First-principles data

Crystal & Symmetry & Case & Functional & Volume [Å3/atom] \\
\hline
monoclinic ordered In₀.₅Ga₀.₅As & Cm & Cm configuration, 39% heteroatomic pairs & DFT-PBEsol & 25.4 \\